First-principles data

According to HSE, a (11-20) slab of BaLa<sub>2</sub>Co (space group R3m) (6.1 Å film) has a calculated E<sub>g</sub> of 0.0 eV. At the HSE level, a neutral O interstitial in PbPo (space group Fm-3m) (32-atom cell, Po-rich) (remark: doubtful: it includes the strain energy of another functional's geometry) shows a ΔE<sub>f</sub> of 0.4 eV. At the GGA-PBEsol level, an As dopant on a Co site (As<sub>Co</sub>) in L21 MnCo<sub>2</sub>Ge (1 in 16) shows an electronic density of states near the Fermi level (within about 0.4 eV) of 0.453 states/eV per atom, a near-E<sub>F</sub> spin polarization of 35.22 %, a total spin magnetic moment of the cell of 40 Bohr magnetons and a maximum spin magnetic moment on a single atom of 3.039 Bohr magnetons. According to MACE-MPA-0 (machine-learned potential), a (110) slab of Fe<sub>3</sub>Co<sub>2</sub>Pt<sub>4</sub>Ni (space group Pmm2) (8.6 Å film) has a specific surface energy of 1.8 J m-2. At the r²SCAN level, a Pd dopant on a Ru site (Pd<sub>Ru</sub>) in RuAl<sub>5</sub> (space group I4/mcm) (1 in 8) shows a ΔE<sub>sub</sub> of -0.2 eV. At the PET-OMat-S (machine-learned potential) level, Ba<sub>2</sub>SnIn (space group Cm) shows a V/N of 47 A^3/atom. At the LDA level, a (11-20) slab of TiMo<sub>2</sub> (space group P-3m1) (8.8 Å film) shows a work function of 4.8 eV. At the MS1 level, a Pt dopant on an Ir site (Pt<sub>Ir</sub>) in VIrAl<sub>2</sub> (space group Fm-3m) (1 in 8) shows an electronic density of states near the Fermi level (within about 0.4 eV) of 0.366 states/eV per atom, a near-E<sub>F</sub> spin polarization of 40.02 %, a total spin magnetic moment of the cell of 22.88 Bohr magnetons and a maximum spin magnetic moment on a single atom of 2.338 Bohr magnetons. At the HSE level, a (110) film of Ru<sub>3</sub>Ir<sub>2</sub>NiAl<sub>2</sub> (about 8 Å thick (on the ordered crystal's own axes), with Ga for the outermost Al) shows a calculated E<sub>g</sub> of 0.0 eV. According to r2SCAN+rVV10, the (100) surface of KGeNO (space group Pca21) (14.4 Å film) has a calculated E<sub>g</sub> (direct) of 2.827 eV. According to rev-vdW-DF2, ordered In<sub>0.25</sub>Ga<sub>0.75</sub>Te<sub>0.5</sub>Se<sub>0.5</sub> (space group Cm) has a V/N of 29 A^3/atom. According to GGA-PBEsol, a (110) slab of Mg<sub>2</sub>Y<sub>3</sub> (space group P4/mmm) (10.4 Å film) has a work function of 3.4 eV. According to GGA-PBEsol, LaTa<sub>2</sub>Ge<sub>2</sub>C (space group P4/mmm) has an electronic density of states near the Fermi level (within about 0.4 eV) of 0.544 states/eV per atom. According to mTASK, Sr<sub>2</sub>FeO<sub>3</sub>F (space group I4mm) has a maximum spin magnetic moment on a single atom of 4.076 Bohr magnetons. At the r²SCAN level, the (010) surface of Mn2Ta2O7 (space group C2/m) (8.9 Å film) (remark: not the ground state) shows a maximum spin magnetic moment on a single atom of 4.304 Bohr magnetons. At the HSE level, CaGeP<sub>2</sub>O<sub>8</sub> (space group C2/c) shows a calculated largest E<sub>g</sub> near the Fermi energy of 6.449 eV and a calculated highest occupied to lowest unoccupied eigenvalue gap of 6.449 eV. According to r²SCAN, the (010) surface of ScVO4 (space group P2/c) (15.6 Å film) has an average nearest-neighbor distance of 1.806 Å, a slab thickness d between the centres of the outermost atoms of 14.86 Å and a minimum atomic pair distance r<sub>min</sub> of 1.678 Å. At the GGA-PBEsol level, CsVCl<sub>6</sub> (space group F-43m) shows a V/N of 32 A^3/atom. According to r2SCAN+rVV10, a sheet of PtS<sub>2</sub>Cl<sub>2</sub> (space group C2/m) (2 layers) has an EA of 6.2 eV. At the r2SCAN-L level, a (110) slab of ScSeS (space group P-1) (11.5 Å film) (remark: doubtful: it includes the strain energy of another functional's geometry) shows a specific surface energy of 0.6 J m-2. According to r²SCAN, a (110) slab of Sc<sub>3</sub>Te<sub>2</sub>S<sub>2</sub> (space group C2/m) (10.7 Å film) has a specific surface energy of 0.6 J m-2. At the GGA-PBEsol level, ordered ScMnSi<sub>0.25</sub>Ge<sub>0.75</sub> (space group Pm) (remark: not the ground state) shows an electronic density of states near the Fermi level (within about 0.4 eV) of 0.885 states/eV per atom, a near-E<sub>F</sub> spin polarization of -22.88 %, a maximum spin magnetic moment on a single atom of 2.199 Bohr magnetons and a formation energy referenced to the Pnma phases of ScMnSi and ScMnGe of 1.426 meV atom⁻¹. At the GGA-PBEsol level, Mn substituting for Ag in AgCuFe2O4 (space group P-6m2) (1 in 4) (remark: doubtful: it relaxed to a cell whose proportions differ from the given one's by over 8%) shows a ΔE<sub>sub</sub> of -0.2 eV. At the r2SCAN50 level, a Ga dopant on a Zn site (Ga<sub>Zn</sub>) (6-fold site) in Zn<sub>2</sub>VO<sub>4</sub> (space group Imma) (1 in 8) (remark: doubtful) shows a calculated largest E<sub>g</sub> near the Fermi energy of 1.629 eV.